Mo at the Ga position (Mo_Ga) in β-gallium oxide (C2/m, #12) (Ga site, CN = 6 (O), d_avg = 2.00 Å, M = 2 μB (q = +1), 3 μB (q = 0)) was studied in DD-r2SCAN (remark: such values missed their lab check), where its full width at half maximum of the emission band at 0 K for electron capture at charge +1 equals 0.61 eV. Within DD-r2SCAN, Mg at the Si position neighboring Ge at the Si position (Mg_Si–Ge_Si) in 4H-silicon carbide (Si(h) and Si(k) sites, total magnetization 1 μ_B (q = -1) and 0 μ_B (q = -2)) (remark: the pair isn't bound at some charges; such values missed their lab check) is found to have a full width at half maximum of the emission band at 0 K for electron capture at charge -1 of 0.43 eV and a 0 K emission peak width (FWHM) for capture of a VBM hole by the -2 charge state of 0.36 eV.